Computed values

* V5GeSi2 (space group No. 140): r2SCAN meta-GGA states at the Fermi level 0.54 per eV per atom
* intermetallic CaSc4Ag5 (space group No. 123): r2SCAN meta-GGA elastic constant (C11) 104 GPa, elastic constant (C12) 60.6 GPa, elastic constant (C13) 59.2 GPa, elastic constant (C33) 110 GPa, elastic constant (C44) 35.1 GPa, elastic constant (C66) 40.2 GPa
* barium zinc bismuth arsenide (Ba2ZnBiAs) (space group No. 11): r2SCAN+rVV10 shifted to the HSE06 gap refractive index at 589 nm (along b) 3.64, refractive index at 589 nm (at 30° from a) 3.35, refractive index at 589 nm (at 13° from c) 3.72
* C5H5BrClN (space group No. 29): r2SCAN+rVV10 electron mass (along c) 3.3 m_e, electron mass (along b) 6.8 m_e, electron mass (along a) 14 m_e